Formula  Case  Method  Remark  Result
Pt(111) (clean surface)  ordered monolayer of the alcohol C4H10O (R-OH → RO* + ½ H2, R = butyl)  BEEF-vdW on rev-vdW-DF2 geometries  this kind of calculation missed its lab check  packing density with the lowest energy per molecule (out of 3.75, 4.28 and 5) 3.75 molecules/nm²
Nb(110) (clean surface)  ordered monolayer of the thiol C6H6S (R-SH → RS* + ½ H2, R = phenyl)  optB88-vdW on rev-vdW-DF2 geometries  this kind of calculation missed its lab check; at one density or more, a ring has leant over, and binds through its carbons  packing density with the lowest energy per molecule (out of 3.72, 4.34 and 5.21) 3.72 molecules/nm²
bare ZrN(100)  ordered monolayer of the carboxylic acid C13H26O2 (R-COOH → RCOO* + ½ H2, R = dodecyl)  BEEF-vdW on rev-vdW-DF2 geometries  this kind of calculation missed its lab check  packing density with the lowest energy per molecule (out of 3.18, 3.82 and 4.77) 3.18 molecules/nm²
pristine (110) face of RuAl  ordered monolayer of the thiol C18H38S (R-SH → RS* + ½ H2, R = octadecyl)  optB88-vdW on rev-vdW-DF2 geometries  this kind of calculation missed its lab check; r2SCAN+rVV10's magnetism here may be an artefact  packing density with the lowest energy per molecule (out of 3.19, 3.99 and 5.32) 3.99 molecules/nm²
bare WC(0001), ending in W  ordered monolayer of the phosphonic acid C10H6F17O3P (R-PO(OH)2 → RPO3H* + ½ H2, R = 1H,1H,2H,2H-perfluorodecyl)  rev-vdW-DF2  this kind of calculation missed its lab check  packing density with the lowest energy per molecule (out of 2.28, 2.73 and 3.42) 3.42 molecules/nm²
bare Ag(111)  ordered monolayer of the amine C18H39N (R-NH2 → RNH2*, R = octadecyl)  rev-vdW-DF2  this kind of calculation missed its lab check; at one density or more, not every molecule is bonded to the surface  packing density with the lowest energy per molecule (out of 3.97, 4.63 and 5.56) 5.56 molecules/nm²
bare wurtzite ZnO(10-10)  ordered monolayer of C6H6O (R-OH → RO* + H*, R = phenyl, H* on a surface anion)  r²SCAN+rVV10 on rev-vdW-DF2 geometries  this kind of calculation missed its lab check  packing density with the lowest energy per molecule (out of 2.39, 2.98 and 3.98) 2.98 molecules/nm²
Ni(111) (clean surface)  ordered monolayer of the phosphonic acid C12H27O3P (R-PO(OH)2 → RPO3H* + ½ H2, R = dodecyl)  rev-vdW-DF2  this kind of calculation missed its lab check  packing density with the lowest energy per molecule (out of 3.21, 3.85 and 4.81) 4.81 molecules/nm²
bare Al(111)  ordered monolayer of the carboxylic acid C13H23F3O2 (R-COOH → RCOO* + ½ H2, R = 12,12,12-trifluorododecyl)  optB88-vdW on rev-vdW-DF2 geometries  this kind of calculation missed its lab check  packing density with the lowest energy per molecule (out of 3.63, 4.15 and 4.84) 4.15 molecules/nm²
Ir(111) (clean surface)  ordered monolayer of the alkyne C6H10 (R-C≡CH → RCC* + ½ H2, R = butyl)  r²SCAN+rVV10 on rev-vdW-DF2 geometries  this kind of calculation missed its lab check  packing density with the lowest energy per molecule (out of 3.93, 4.49 and 5.24) 3.93 molecules/nm²
fully OH-capped 4H-SiC(0001) surface, one OH per topmost Si  ordered monolayer of the silanetriol C12H12O3Si (O-H* + R-Si(OH)3 → O-Si(OH)2R* + H2O, R = biphenyl-4-yl)  optB88-vdW on rev-vdW-DF2 geometries  this kind of calculation missed its lab check; on the hexagonally stacked one of this polytype's two terraces; the silanes aren't cross-linked; at one density or more, a packing that reacted further is lower, so the layer may not last  packing density with the lowest energy per molecule (out of 3.49, 4.07 and 4.88) 3.49 molecules/nm²
pristine (100) face of TiN  ordered monolayer of the alkyne C20H38 (R-C≡CH → RCC* + ½ H2, R = octadecyl)  optB88-vdW on rev-vdW-DF2 geometries  this kind of calculation missed its lab check  packing density with the lowest energy per molecule (out of 3.2, 3.74 and 4.48) 3.20 molecules/nm²
bare Rh(111)  ordered monolayer of the carboxylic acid C8H8O2 (R-COOH → RCOO* + ½ H2, R = benzyl)  rev-vdW-DF2  this kind of calculation missed its lab check  packing density with the lowest energy per molecule (out of 3.22, 4.02 and 4.6) 4.02 molecules/nm²
bare GaN(10-10)  ordered monolayer of the sulfonic acid C8H18O3S (R-SO3H → RSO3* + H*, R = octyl, H* on a surface anion)  rev-vdW-DF2  this kind of calculation missed its lab check  packing density with the lowest energy per molecule (out of 2.43, 3.04 and 4.06) 3.04 molecules/nm²
bare m-HfO2(-111) surface  ordered monolayer of the carboxylic acid C8H8O2 (R-COOH → RCOO* + H*, R = benzyl, H* on a surface anion)  optB88-vdW on rev-vdW-DF2 geometries  this kind of calculation missed its lab check  packing density with the lowest energy per molecule (out of 2.29 and 4.58) 2.29 molecules/nm²
rutile TiO2, clean (110) surface  ordered monolayer of the carboxylic acid C13H26O2 (R-COOH → RCOO* + H*, R = dodecyl, H* on a surface anion)  optB88-vdW on rev-vdW-DF2 geometries  this kind of calculation missed its lab check; sensitive to the slab's thickness; at one density or more, not every molecule is bonded to the surface; at one density or more, protons moved, so the layer isn't quite the equation's product  packing density with the lowest energy per molecule (out of 2.61, 3.49 and 5.23) 2.61 molecules/nm²
bare m-ZrO2(001) surface  ordered monolayer of the phosphonic acid C10H6F17O3P (R-PO(OH)2 → RPO3H* + H*, R = 1H,1H,2H,2H-perfluorodecyl, H* on a surface anion)  r²SCAN+rVV10 on rev-vdW-DF2 geometries  this kind of calculation missed its lab check; at one density or more, protons moved, so the layer isn't quite the equation's product; at one density or more, includes a rearrangement of the surface; at one density or more, the reference surface relaxed to a lower form  packing density with the lowest energy per molecule (out of 1.86, 2.48 and 3.73) 1.86 molecules/nm²
pristine (110) face of NiAl  ordered monolayer of the phosphonic acid C6H7O3P (R-PO(OH)2 → RPO3* + H2, R = phenyl)  rev-vdW-DF2  this kind of calculation missed its lab check; at one density or more, the molecules pull a cation off the surface, and may etch it  packing density with the lowest energy per molecule (out of 3.46 and 4.33) 3.46 molecules/nm²
adsorbate-free α-Al2O3(1-102)  ordered monolayer of the carboxylic acid C5H10O2 (R-COOH → RCOO* + H*, R = butyl, H* on a surface anion)  rev-vdW-DF2  this kind of calculation missed its lab check  packing density with the lowest energy per molecule (out of 2.74 and 4.11) 4.11 molecules/nm²
bare rutile GeO2(110)  ordered monolayer of the alcohol C12H26O (R-OH → RO* + H*, R = dodecyl, H* on a surface anion)  BEEF-vdW on rev-vdW-DF2 geometries  this kind of calculation missed its lab check; sensitive to the slab's thickness; at one density or more, protons moved, so the layer isn't quite the equation's product  packing density with the lowest energy per molecule (out of 2.8, 3.74 and 4.2) 3.74 molecules/nm²
rutile SnO2, clean (110) surface  ordered monolayer of the carboxylic acid C5H10O2 (R-COOH → RCOO* + H*, R = butyl, H* on a surface anion)  BEEF-vdW on rev-vdW-DF2 geometries  this kind of calculation missed its lab check; sensitive to the slab's thickness; at one density or more, not every molecule is bonded to the surface; at one density or more, protons moved, so the layer isn't quite the equation's product  packing density with the lowest energy per molecule (out of 2.33, 3.11 and 4.66) 2.33 molecules/nm²
pristine (10-10) face of AlN  ordered monolayer of the phosphonic acid C12H27O3P (R-PO(OH)2 → RPO3H* + H*, R = dodecyl, H* on a surface anion)  rev-vdW-DF2  this kind of calculation missed its lab check; at one density or more, protons moved, so the layer isn't quite the equation's product; at one density or more, the molecules pull a cation off the surface, and may etch it  packing density with the lowest energy per molecule (out of 2.59, 3.24 and 4.32) 3.24 molecules/nm²
bare β-Ga2O3(010)  ordered monolayer of the amine C8H19N (R-NH2 → RNH2*, R = octyl)  r²SCAN+rVV10 on rev-vdW-DF2 geometries  this kind of calculation missed its lab check; at one density or more, includes a rearrangement of the surface  packing density with the lowest energy per molecule (out of 1.46, 2.91 and 4.37) 1.46 molecules/nm²
Cu(110) (clean surface)  ordered monolayer of the phosphonic acid C4H11O3P (R-PO(OH)2 → RPO3H* + ½ H2, R = butyl)  rev-vdW-DF2  this kind of calculation missed its lab check  packing density with the lowest energy per molecule (out of 3.19, 3.72 and 4.46) 4.46 molecules/nm²